r2SCAN+rVV10 predicts that CdCm2Se4 (#227) has a bulk modulus K of 56 GPa. DFT-r2SCAN gives the (011) surface of ScFeB2 (Pnma) a surface energy γ of 2.87 J/m2. DFT-r2SCAN gives RuZn3 (#139) a bulk modulus K of 152 GPa. DFT-r2SCAN predicts that the (110) surface of RuPtGa3 (I4mm) has a surface energy γ of 0.99 J/m2. r2SCAN+rVV10 gives the SrTi(BO3)2 (01-12) surface (#148) a surface energy γ of 0.95 J/m2. DFT-r2SCAN gives the (01-11) surface of Al2WO6 (P321) a surface energy γ of 1.08 J/m2. DFT-r2SCAN predicts that Ca4CdO5 (#139) has a bulk modulus K of 122 GPa. DFT-r2SCAN predicts that the Ag15Sn2P15N32 (101) surface (#82) (remark: may be polar) has a surface energy γ of 1.20 J/m2.